1. an antiparallel bilayer of H-WTe2 on SnS2 sliding from AbC AcA to AbC BaB stacking, sites lettered from the bottom, anions in capitals, strained to a common lattice: HSE06-D3(BJ) on r2SCAN+rVV10 geometries (remark: not checked against measurements; rough, as the gap is nearly or fully closed) change in the electrostatic potential step (vacuum above minus below) -162.6 mV, switchable 2D polarization (half the magnitude of the change in the vertical dipole per area) 0.720 pC/m
2. bilayer of ZrSSe (S-Zr-Se from the bottom) on ZrSSe (Se-Zr-S from the bottom) sliding from AcB CaB to AcB AbC stacking, site order: bottom to top, uppercase = anion: HSE06-D3(BJ) on r2SCAN+rVV10 geometries (remark: not checked against measurements) change in the electrostatic potential step (vacuum above minus below) -0.9 mV, switchable 2D polarization (half the magnitude of the change in the vertical dipole per area) 0.004 pC/m
3. a parallel bilayer of MgCl2 on HfS2 sliding from AbC AbC to AbC BcA stacking, sites lettered from the bottom, anions in capitals, strained to a common lattice: HSE06-D3(BJ) on r2SCAN+rVV10 geometries (remark: not checked against measurements) change in the electrostatic potential step (vacuum above minus below) -26.1 mV, switchable 2D polarization (half the magnitude of the change in the vertical dipole per area) 0.115 pC/m
4. antiparallel bilayer of GaSe-type AlS on HfS2 sliding from AbC AccA to AbC BaaB stacking, stacking sequence read from the bottom up, capital letters denote anions, lattice-matched by strain: HSE06-D3(BJ) on r2SCAN+rVV10 geometries (remark: not checked against measurements) change in the electrostatic potential step (vacuum above minus below) -15.3 mV, switchable 2D polarization (half the magnitude of the change in the vertical dipole per area) 0.068 pC/m